Formula; Symmetry; Case; Theory; Remark; Result
MgO3Zn2; Cm, monoclinic; -1.2% biaxial strain in the (100) plane; PBEsol; -; "strain energy 2.012 meV atom⁻¹; mean in-plane stress σ∥ (positive = tensile) -2.151 GPa"
Te; Pm-3m, cubic; -1.2% biaxial strain in the (001) plane; LDA; doubtful: it includes the strain energy of another functional's geometry; strain energy -5.676 meV atom⁻¹
O8Si3Zr; P3, trigonal; +1.6% uniaxial strain along [0001], other dimensions held; PET-OMAD-S (machine-learned potential); -; "strain energy 2.186 meV atom⁻¹; applied uniaxial stress (σ > 0 for tension) 2.364 GPa"
Y2Ni3PCl; R3m; -1% uniaxial strain along [0001]; MACE-MPA-0 (machine-learned potential); doubtful: it relaxed to a cell whose proportions differ from the given one's by over 8%; "strain energy 0.174 meV atom⁻¹; applied uniaxial stress (σ > 0 for tension) -0.329 GPa"